Q: What does scalar-relativistic ωB97M-V give for a pair of neutral Pd and Te atoms in vacuum (lowest-lying state found, classical elastic scattering, repulsive part of the interaction, vs. relative kinetic energy) (remark: not checked against measurements)?
A: The momentum transfer cross-section σ_mt at a collision energy of 100 eV is 5.35 Å², the momentum transfer cross-section σ_mt at a collision energy of 300 eV is 3.53 Å², the momentum transfer cross-section σ_mt at a collision energy of 1000 eV is 1.98 Å² and the momentum transfer cross-section σ_mt at a collision energy of 3000 eV is 1.08 Å².

Task: estimate the HSE06 result for B hopping between interstitial positions in zinc-blende GaAs (path: the lowest for long-range travel, charge +1) (remark: a rival form or path lies close; the same calculation in r2SCAN missed its lab check).
Answer: activation volume for migration (positive when the barrier increases with pressure) 1.8 Å³, biaxial strain sensitivity of the activation energy for migration, (001) plane, tension positive, signed minimum over orientations -51 meV/%, biaxial strain sensitivity of the activation energy for migration, (001) plane, tension positive, signed maximum over orientations 74 meV/%, minimum strain derivative of the migration barrier over orientations, uniaxial stress along [110] (tensile strain positive) -66 meV/% and largest (most positive) strain coefficient of the migration energy among orientations, under uniaxial tension along [110] 52 meV/%

Q: What does PBE0-D3(BJ)//ωB97X-D3(BJ) give for gaseous GeCl3(NEtMe) (name: trichloro(ethylmethylamino)germane) (remark: not checked against measurements; the ion is at best metastable)?
A: The AIE is 8.20 eV.

Q: What does RPBE ΔSCF on r²SCAN+rVV10 geometries give for a surface Ru atom (bonded to 9 Ru, and to Mo of the adsorbate; 0.1 Å above the adsorbate-free surface's top heavy atom; one of 2 alike) beside the adsorbed product of the step MoCl3* → MoCl2* + Cl* (earlier: MoCl5 dissociates at its bond to Cl, then the fragment gives Cl to the face) on bare Ru(0001) (coverage 0.99 per nm²) (remark: its lab check passed, but had no case like this; the product may have lower forms)?
A: The Ru 3d5/2 binding energy (referenced to the Fermi level, calibrated to one measured line) is 279.89 eV and the ΔE_B(Ru 3d5/2) relative to the substrate line is -0.10 eV.

Q: What does r²SCAN ΔSCF give for the Al–S complex (AlSi–SSi) in diamond cubic Si in Fd3̄m (charge +1, atom: Al with 3 Si at 2.41 to 2.42 Å and 1 S at 2.49 Å, part of the defect) (remark: such values missed their lab check, which had only other elements; one k-point can split like atoms by about 0.3 eV)?
A: The ΔE_B(Al 2p) relative to Al_Si (q = -1) is 1.63 eV, the initial-state Al 2p binding-energy shift with respect to the Al_Si defect with charge -1 is 1.52 eV and the final-state contribution to the Al 2p core-level shift relative to Al on the Si site in charge state -1 is 0.11 eV.

Q: What does r2SCAN give for gadolinium-doped zinc blende GaN, 41.7 at.% on the cation sublattice (cell and ions relaxed to zero stress, single Ga₂₈Gd₂₀N₄₈ SQS cell) (remark: not checked against measurements)?
A: The unit-cell dimension a is 4.836 Å.

Q: What does r²SCAN+rVV10//rev-vdW-DF2 give for Al(CH₃CH(CH₂)CH₃)F(ad) dissociation to Al(CH₃CH(CH₂)CH₃)(ad) + F(ad) over RhAl(110) (Al/Rh termination) (remark: this method puts whole depositions too far uphill)?
A: The reaction energy with each species adsorbed separately is 0.70 eV.

Task: estimate the PBEsol ΔSCF on r²SCAN geometries result for the F–P complex (FO–PSi) in sinoite (Si₂N₂O) (charge 0, atom: P with 3 N at 1.73 to 1.76 Å, part of the defect) (remark: such values missed their lab check, which had only other elements).
Answer: ΔE_B(P 2p) relative to P_Si (q = +1) -3.32 eV

Q: What does rev-vdW-DF2 on r²SCAN+rVV10 geometries give for the reaction B-N + NH3 → B-NH2 + H-N of one molecule with one B-N bond in amorphous SiBCN with 8% H (modelled as Si28B24N54C8H10) (at one 1.58 Å bond picked as typical, with the attacked B bonded to 3 N, and the leaving N to 3 B and 1 Si at angles of 103°, 106° and 136° to the bond) (remark: the same calculation in r2SCAN+rVV10 missed its lab check on reaction energies; the glass is a bond-switching model; other bonds change too; this glass's gap and easiest reactions may be those of defects)?
A: The reaction energy ΔE referenced to the isolated molecule and the bare glass, negative if favorable is 0.62 eV.

Q: What does PBE0-D3(BJ)/SMD//B3LYP-D4 give for the aqueous Ge–Si oxidation reaction between H₂O₂ and the Ge(SiH₃)F₂–SiH₃ molecular cluster model of SiGe (multistep oxidation in 1 M etchant with 3 extra explicit solvent waters) (remark: this method missed its lab check; ωB97M-V's barriers for Ge and SiGe are far above those from measured etch rates)?
A: The free energy of activation ΔG_act (25 °C, max. rise from reactants or any prior minimum) is 72.1 kJ mol⁻¹ and the log10 of the reaction rate per bond in 1/s from the Eyring equation at 25 °C with 1 M etchant is 0.2.

Q: What does CCSD(T)//ωB97X-D3(BJ) give for the gas-phase dissociative ionization e⁻ + EtCHO → C2H5 + HCO⁺ + 2 e⁻ (parent molecule: propanal)?
A: The 0 K thermochemical limit for the reaction is 11.65 eV.

Task: estimate the r²SCAN on r²SCAN+rVV10 geometries result for a surface F atom (bonded to Al, and to Al of the adsorbate; 0.4 Å above the adsorbate-free surface's top heavy atom) beside intact adsorbed AlEt3 on amorphous Al₂O₃ with 7.2 F atoms/nm² (adsorption density 0.90 nm⁻²) (remark: one small patch, and a learned potential made the glass; the surface is metastable, as it has a lower form; partly dissociated, with a bond stretched by over 18%; a bond of the surface opens).
Answer: ground-state partial charge on F from Bader analysis -0.89 e and final-state Bader charge of F, including the core-hole charge -0.07 e